| crystal | space group | system | theory | remark | Fermi-contact hyperfine coupling a for silicon-29 [MHz] | silicon-29 dipolar hyperfine coupling constant (A∥ − A$_{iso}$)/2 [MHz] |
|---|---|---|---|---|---|---|
| diamond cubic silicon | Fd$\bar{3}$m, cubic | S-Sb pair (S$_\text{Si}$–Sb$_\text{Si}$), charge 0, spin 1/2, about C3v symmetry, nucleus: Si with 4 Si at 2.36 Å, 4.46 Å from the atom with the most spin, mean of 3 alike | PBEsol on HSE06 geometries | the cell is far too small for this state; the isotropic part lacks core polarization | -16.5 | 0.03 |
| hafnon (hafnium silicate) | - | N-Ti pair (N$_\text{O}$–Ti$_\text{Hf}$), charge 0, spin 1/2, about Cs symmetry, nucleus: Si with 3 O at 1.62 to 1.63 Å and 1 N at 1.73 Å, 1.73 Å from the atom with the most spin | DD-PBE0 on HSE06 geometries | the isotropic part lacks core polarization | 32.8 | 1.15 |
| 4H-SiC | P63mc | Sc on Si's site next to interstitial O, 4H polytype, charge +1, spin 1, on the quasi-cubic site of Si, about C1 symmetry, nucleus: Si with 4 C at 1.83 to 1.88 Å, 1.83 Å from the atom with the most spin, mean of 2 alike | PBEsol on HSE06 geometries | the ground state is unsure; the isotropic part lacks core polarization | 7.73 | -0.01 |
| beta-silicon nitride | - | Si-Si pair (Si$_\text{N}$–Si$_\text{N}$), charge -1, spin 1/2, on the N site with 3 Si at a mean 1.73 Å and the N site with 3 Si at a mean 1.73 Å, about C1 symmetry, nucleus: Si with 3 N at 1.73 Å and 1 Si at 2.19 Å, 3.81 Å from the atom with the most spin | PBEsol on HSE06 geometries | this charge is never the stable one; the isotropic part lacks core polarization | -41.1 | -1.55 |